Calculated properties

HSE06 gives the point defect Si_Se in stannite-type Cu2CdSnSe4 (site fraction 1/16) (remark: doubtful: it includes the strain energy of another functional's geometry) an energy of substitution of 3.24 eV.
PBEsol gives the point defect I_Se (next to 4 Cu) in Cu4TeSe5 (space group Pmmn) (site fraction 1/20) an energy of substitution of 0.16 eV.
PBEsol gives Co substituting for Ru in TaRuCu2 (space group I4/mmm) (1 in 9) an energy of substitution of 0.32 eV.
r2SCAN predicts that Zr substituting for Co in MnCo2Al (space group Fm-3m) (1 in 16) (remark: doubtful: two programs disagree under PBEsol) has an energy of substitution of 1.71 eV.
LDA gives the point defect Mg_Sn in chalcopyrite ZnSnAs2 (space group I-42d) (site fraction 1/8) (remark: doubtful: it includes the strain energy of another functional's geometry) an energy of substitution of 0.34 eV.
PET-OMat-S+D3(BJ) (machine-learned potential) predicts that the point defect Sb_Ag in 3R-AgInO2 (site fraction 1/7) has an energy of substitution of 0.11 eV.
r2SCAN+rVV10 predicts that Ta substituting for Zn in ZnTe (space group F-43m) (1 in 16) has an energy of substitution of 3.65 eV.
HSE06 gives Sc substituting for Ta (14-fold site) in Ta8V (space group I4/mmm) (1 in 24) (remark: doubtful: it includes the strain energy of another functional's geometry) an energy of substitution of 0.73 eV.
HSE06 predicts that the point defect Ta_V in FrVN2 (space group Fd-3m) (site fraction 1/8) has an energy of substitution of -0.64 eV.
r2SCAN predicts that the point defect P_N in La6Sn2NO (space group Fm-3m) (site fraction 1/4) (remark: doubtful) has an energy of substitution of 1.50 eV.
WC predicts that the point defect Cu_Sn in NiAs-type PtSn (space group P6_3/mmc) (site fraction 1/16) (remark: doubtful: it includes the strain energy of another functional's geometry) has an energy of substitution of 1.68 eV.
PBEsol gives the point defect P_Te in Ba5Bi2OTe (space group P4/mmm) (site fraction 1/4) (remark: doubtful) an energy of substitution of 1.68 eV.
SCAN+rVV10 predicts that the point defect Cd_Ga (site 2 of 2) in InGa3As2Sb2 (space group C2) (site fraction 1/12) (remark: doubtful: it includes the strain energy of another functional's geometry) has an energy of substitution of 0.69 eV.
HSE06 predicts that the point defect Al_Zn (site 1 of 2) in Cd2Zn3O5 (space group Imm2) (site fraction 1/9) has an energy of substitution of -3.33 eV.
r2SCAN predicts that the point defect Au_Pd (12-fold site) in Pd7CuP2 (space group Fmmm) (site fraction 1/21) has an energy of substitution of 0.04 eV.
r2SCAN+SOC predicts that vanadium substituting for hafnium in Hf6O (space group R-3) (site fraction 1/24) (remark: doubtful: it includes the strain energy of another functional's geometry) has an energy of substitution of 1.17 eV.
HSE06 gives the point defect Ti_Nb in NbW3 (space group P4_2/mmc) (site fraction 1/8) an energy of substitution of 0.01 eV.
optB88-vdW predicts that the point defect Pt_Ir (site 1 of 2) in Ir2Si (space group Pnma) (site fraction 1/16) (remark: doubtful: it includes the strain energy of another functional's geometry) has an energy of substitution of -0.02 eV.
optB86b-vdW predicts that Cl substituting for Se (next to 3 Pd) in PtPd2Te4Se2 (space group Cm) (1 in 6) (remark: doubtful: it includes the strain energy of another functional's geometry) has an energy of substitution of -0.44 eV.
HSE06 gives the point defect Au_Al in chalcopyrite CuAlS2 (site fraction 1/8) (remark: doubtful: it includes the strain energy of another functional's geometry) an energy of substitution of 4.67 eV.
PET-OMat-S (machine-learned potential) predicts that Ag substituting for Li (site 1 of 2) in Li2ZnSnSe4 (space group Pc) (1 in 8) has an energy of substitution of 1.82 eV.
HSE06 gives the point defect Te_Sb (site 1 of 3) in In8P5Sb3 (space group P1) (site fraction 1/6) (remark: doubtful: it includes the strain energy of another functional's geometry) an energy of substitution of 0.13 eV.
PBEsol gives the point defect Ga_Zn (next to 4 Se) in HgZnSeTe (space group P-4m2) (site fraction 1/8) an energy of substitution of 0.71 eV.
r2SCAN gives the point defect Sr_Ca in BaCaTe4 (space group P4/nbm) (site fraction 1/8) an energy of substitution of -0.32 eV.